DFT results

[r²SCAN+SOC] TaW₃Si₈ (P4/mmm): near-Fermi-level density of states (DOS, window half-width ≈ 0.4 eV) = 0.208 states/eV per atom
[PBE+D3(BJ)] Hg₂SSe (P3m1), (112̄0) surface plane, film thickness 6.4 Å: ionization potential = 5.6 eV